## cuprite red copper oxide, (111) surface, sites: 1
the study of adsorption in the RPA (on RPBE's orbitals and r2SCAN's structures) results
ΔE_ads of CO at the RPA level: -1.21 eV
ΔE_ads of H2O at the RPA level: -1.01 eV
ΔΔE_ads(CO − H2O) at the RPA level: -0.20 eV

## manganese monoarsenide (Fm-3m)
r²SCAN results
highest magnetic moment on any atom: 3.99 Bohr magnetons
spontaneous magnetization: 1.30 T
magnitude of the spin polarization at the Fermi level: 64 %
energy advantage of parallel spin alignment over the best alternative arrangement: 42 meV per magnetic atom
expt.: MnAs (NiAs type, P63/mmc): ordered moment = 3.5 μB (powder, for Mn, 130 K, magnetic form factor extrapolated to zero scattering vector, neutron diffraction); MnAs (P63/mmc): saturation magnetisation = 1.09 T (0 K)

## Cr2O6Pt (P42/mnm), (210) surface
r²SCAN results
surface energy γ: 1.5 J m⁻²

## CaMg7O8 (Fm-3m), ion: H, by: interstitial, directions: 3
a learned potential (on structures that it relaxed and DFT didn't) results
Em (H_i, 3D, MLIP): 0.56 eV

## Br6Cl26Mg15Os (R-3m)
HSE06 results
calculated E_gap: 3.8 eV

## Be4GeS6 (I-42d)
the study of doping limits (r2SCAN, against HSE06's band edges) results
EF − EV at the p-type doping limit: 0.78 eV
n-type doping limit below the conduction band minimum: 0.63 eV

## HfO2 (Pa-3), (201) surface
r²SCAN results
remark: perhaps lowered by a distortion
surface energy γ: 1.3 J m⁻²

## Bi4K5S8SbSe2 (R-3m)
r2SCAN+rVV10 results
ΔE vs. competing phases: 12 meV/atom

## Ba3Ir4Zn4 (I-43m)
r²SCAN results
cell volume per atom: 22 Å^3/atom

## C3Mo2V2 (C2/m)
r²SCAN results
D_calc: 7.40 g/cm3
ΔE vs. competing phases: 63 meV/atom
cohesive energy: 6.56 eV per atom
DOS(EF): 0.50 per eV per atom

## AlRe4Ta3 (I4/mmm), (101) surface
r²SCAN results
surface energy γ: 3.4 J m⁻²

## FeMg2O14P4Ru (P-1)
r2SCAN+D4 results
D_calc: 3.77 g/cm3
ΔE vs. competing phases: 90 meV/atom

## Cs2Sb6Th5 (R-3m)
HSE06 results
calculated E_gap: 0.0 eV

## Li3Mg4NaO16Sb4 (C2)
r²SCAN results
incompressibility: 103 GPa

## boron monoarsenide (R-3m)
r2SCAN+rVV10 results
magnetic moment: 0.0 μB/atom

## Cu2S3Si (Cmc21), (010) surface
r²SCAN results
surface energy γ: 0.2 J m⁻²